Formula & Space group & System & Functional & Remark & Result \\
\hline
zinc-blende GaP & F-43m & interstitial H, charge +1, atom: P with 1 H at 1.42 Å and 3 Ga at 2.37 Å, 1.4 Å from the defect & HSE06 ΔSCF on r2SCAN geometries & such values missed their lab check, which had only other elements & P 2p core-electron binding energy shift (ΔCEBE) relative to the pristine lattice 1.08 eV \\
wurtzite gallium mononitride & P6$_3$mc & ($\mathrm{P_{N}}$ + $\mathrm{Ga_{i}}$) complex, charge +1, atom: P with 5 Ga at 2.24 to 2.32 Å, part of the defect & PBEsol ΔSCF on r2SCAN geometries & such values missed their lab check, which had only other elements & P 2p core-level binding energy shift relative to substitutional P on the Ga site in charge state +2 -4.83 eV \\